DFT results

Within rMS-RPBEl, Y2Sn3 in Cmcm is found to have a density of states within about 0.2 eV of the Fermi energy of 0.516 states/eV per atom.
L12 Fe3Pt in Pm-3m was studied in optB88-vdW, where its net magnetization equals 2.09 Bohr magnetons per atom. Experimentally, Fe3Pt (Pm-3m) has a saturation moment per atom of 2.2 μB (Cu3Au (L1_2) type, ordered, extrapolated to 0 K, magnetization).
U2Cu2In in P4/mbm was studied in DFT (PBEsol) (remark: not the ground state), where its min. optical phonon freq. at Γ (imag. as negative) equals 23.46 1/cm.
Within DFT (r2SCAN), YbPd3B2 in P6/mmm is found to have a V/N of 13.6 Å3/atom.
CoAg4Cu5 in P3m1 was studied in SOGGA, where its density of states within about 0.2 eV of the Fermi energy equals 0.454 states/eV per atom, its spin polarisation near the Fermi level equals -31.13 % and its largest atomic spin magnetic moment equals 1.719 μ_B.
VMoSiC3 in P3m1 was studied in PET-MAD-S 1.6 (machine-learned potential) (remark: without LO-TO splitting), where its maximum zone-center phonon frequency (no LO-TO splitting) equals 769 1/cm.
CeIrAl4Sn2 in P4/mmm was studied in HSE12s, where its net magnetization equals 0.11 Bohr magnetons per atom.
Within OFR2, TaAg in Pm-3m (same cell size and shape as TaRu) is found to have a R(589 nm) of 59.67 %, a refractive index at a wavelength of 589 nm of 2.271, a k at 589 nm of 3.439, a refractive index at a wavelength of 193 nm of 2.423 and a k at 193 nm of 2.307.
Ag2CuNTe4 in P-421m was studied in hybrid DFT (HSE06), where its calculated E_gap equals 0.00 eV.
Pb5SSe2Te2 in R-3m (R-3m ordered phase, 43% dissimilar pairs) was studied in DFT (r2SCAN), where its V/N equals 30.9 Å3/atom.
Within DFT (r2SCAN), In2CuTiS4 in Amm2 is found to have a V/N of 23.4 Å3/atom.
Within rev-vdW-DF2, Hf2ZrSn2Se10 in P-3m1 (remark: doubtful: the gap is so narrow that the bands may be inverted) is found to have a conduction-band effective mass of 0.41 mₑ.